[HSE06@PBE] (001)-oriented Rb5H4Cl surface (#139), 6.2 Å thick film: EA = 0.7 eV
[hybrid DFT (HSE06)] (010)-oriented GaIn2Sb3 surface (#44), 20.7 Å thick film: EA = 4.1 eV